First-principles data

When Sn$_2$OIF (Ccc2, orthorhombic) is calculated with r2SCAN, the magnetization M is 0.0 μB per atom. When LiSrPO4 (P63) is calculated with r2SCAN, the magnetization M is 0.0 μB per atom. When PtAl4 (Cmmm) is calculated with r2SCAN, the magnetization M is 0.0 μB per atom. We ran r2SCANh on LiBaH3 (Pm-3m) and found that its magnetization M is 0.0 μB per atom. We ran r2SCAN on CaMg$_3$(CO$_3$)$_4$ (R32, rhombohedral) and found that its magnetization M is 0.0 μB per atom. When Li$_3$Pd$_2$CuH$_9$ (R$\bar{3}$m, rhombohedral) is calculated with r2SCAN, the magnetization M is 0.0 μB per atom. We ran r2SCAN+U on Co$_2$Mn$_5$O$_8$ (P2$_1$, monoclinic) and found that its magnetization M is 0.5 μB per atom. We ran r2SCAN on Re$_6$OsPt (P$\bar{6}$m2, hexagonal) and found that its magnetization M is 0.0 μB per atom. When KSbSe$_2$ (C2/c, monoclinic) is calculated with r2SCAN+rVV10, the magnetization M is 0.0 μB per atom. When FeBe3AlB (R3m) is calculated with r2SCAN, the magnetization M is 0.0 μB per atom. When Ta$_4$MoC$_4$ (I4/m, tetragonal) is calculated with r2SCAN, the magnetization M is 0.0 μB per atom. We ran r2SCAN on Lu$_6$C$_2$O$_2$N (C2/m, monoclinic) and found that its magnetization M is 0.0 μB per atom. We ran rev-vdW-DF2 on PoTe (Cmcm, orthorhombic) and found that its magnetization M is 0.0 μB per atom. We ran r2SCAN on Nb$_8$C$_7$ (Fm$\bar{3}$m, cubic) and found that its magnetization M is 0.0 μB per atom. When Zr$_2$CN (P6$_3$/mmc, hexagonal) is calculated with r2SCAN, the magnetization M is 0.0 μB per atom. When Y$_2$ZnGaGeAsO$_2$ (R3m, rhombohedral) is calculated with r2SCAN+rVV10, the magnetization M is 0.0 μB per atom. When Ni$_2$SiO$_4$ (Fd$\bar{3}$m, cubic) is calculated with r2SCAN, the magnetization M is 0.0 μB per atom. When MgPo (F$\bar{4}$3m, cubic) is calculated with r2SCAN, the magnetization M is 0.0 μB per atom. We ran r2SCAN+rVV10 on TlSbSe$_2$ (P2$_1$/c, monoclinic) and found that its magnetization M is 0.0 μB per atom. When In4Al2S9 (P63cm) is calculated with r2SCAN+rVV10, the magnetization M is 0.0 μB per atom. We ran r2SCAN on KPbSb (Pnma, orthorhombic) and found that its magnetization M is 0.0 μB per atom. We ran PBEsol on ScZrS$_2$ (P6$_3$/mmc, hexagonal) and found that its magnetization M is 0.0 μB per atom. We ran r2SCAN+rVV10 on SrSi$_2$O$_5$ (Pnma, orthorhombic) and found that its magnetization M is 0.0 μB per atom. We ran r2SCAN+rVV10 on CaNi$_2$Si$_2$ (I4/mmm, tetragonal) and found that its magnetization M is 0.0 μB per atom.